Within HSE06 on r2SCAN geometries, an O atom (bonded to 2 In and 1 Ga at 1.83 to 2.30 Å) in melt-quenched amorphous InGaZnO4 (quench rate 270 K/ps) (defect-free, quenched sample 3) (remark: such values missed their lab check; a learned potential made the glass) is found to have a ¹⁷O quadrupolar coupling constant C_Q of 5.46 MHz.
Within DFT (r2SCAN), an O atom (bonded to 2 In, 1 Ga and 1 Zn; to 2 In and 2 Zn without the defect; 3.59 Å from the defect) at interstitial H (charge +1; as a hydroxyl; nearest metals Ga at 2.3 Å, Zn at 2.4 Å, Ga at 2.5 Å, Ga at 2.9 Å and In at 3.3 Å) in a-In–Ga–Zn–O with cation ratio In:Ga:Zn = 2:1:2 (remark: such values missed their lab check; a learned potential made the glass; includes a lasting rearrangement of the glass) is found to have a ¹⁷O quadrupolar coupling constant C_Q of 3.58 MHz and an electric-field-gradient (EFG) asymmetry η of 0.15.